Calculated properties

crystal & symmetry & system & method & remark & result & experiment \\
\hline
rhombohedral Ca1 Cl6 Ni1 & R-3, rhombohedral & - & PET-OMAD-S (machine-learned potential) & without LO-TO splitting & ω_max(Γ) 343 cm^-1 & - \\
monoclinic Cd2 Hg2 S2 Se3 Zn1 & Cm, monoclinic & +1% (100) biaxial strain & HSE06 hybrid DFT & - & calculated energy gap 1.00 eV & - \\
Heusler Ni2CuSn & - & - & WC & - & calculated energy gap 0.00 eV & - \\
Hf3NbCN3 & Amm2 & -1.5% biaxial strain in the (001) plane & DFT (PBEsol) & - & cell volume per atom 11.1 Å^3/atom & - \\
triclinic Ag1 Au3 Hg4 S4 & P-1, triclinic & -1.5% (100) biaxial strain & HSE06 hybrid DFT & - & cell volume per atom 25.7 Å^3/atom & - \\
cubic Al1 Hf7 N2 & Fm-3m, cubic & - & HSE06 hybrid DFT & - & bulk modulus B0 158 GPa & - \\
cubic Cu7 In1 & Fm-3m, cubic & - & DFT (PBEsol) & - & cell volume per atom 12.5 Å^3/atom & - \\
rhombohedral Bi2 Ga4 In1 P3 & R3m, rhombohedral & - & TM & - & calculated energy gap 0.00 eV & - \\
orthorhombic Fe2 Pd3 & Cmcm, orthorhombic & ferromagnetic alignment & DFT-LDA & - & density of electronic states g(E) within roughly 0.4 eV on either side of the Fermi level 0.920 states/eV per atom; spin polarization near EF -54.80 %; largest local spin magnetic moment μ_spin 2.858 Bohr magnetons & - \\
hexagonal dimagnesium germanide (Mg2Ge) & P-62m, hexagonal & - & LAK & - & calculated energy gap 0.00 eV & Mg2Ge (Fm-3m): band gap = 0.55 eV (polycrystal, thermal gap, extrapolated to 0 K) \\
triclinic C10H24Cu2N4O8 & P-1, triclinic & - & rVV10 & not the ground state; doubtful: two programs disagree under rVV10 & me* 5.08 m_e & - \\
rhombohedral Bi2 Pb1 S4 & R-3m, rhombohedral & - & DFT-LDA & - & me* 0.16 m_e & - \\
monoclinic Bi1 H2 Lu1 O2 S2 & Pm, monoclinic & - & HLE16 & doubtful & hole effective mass (harmonic mean over directions) 1.663 m_e & - \\
Fe5AlSi4 & P4/mmm & - & OFR2 & - & density of electronic states g(E) within roughly 0.2 eV on either side of the Fermi level 0.289 states/eV per atom & - \\
cubic Hg1 Mg1 Pd1 Zr1 & F-43m, cubic & - & vdW-DF-cx & - & density of electronic states g(E) within roughly 0.2 eV on either side of the Fermi level 0.512 states/eV per atom; Fermi-surface average of vF 5.060 10⁵ m/s & - \\
orthorhombic Ag3 Ba3 Cd2 Ge6 In1 & F222, orthorhombic & - & WC & - & density of electronic states g(E) within roughly 0.4 eV on either side of the Fermi level 0.274 states/eV per atom & - \\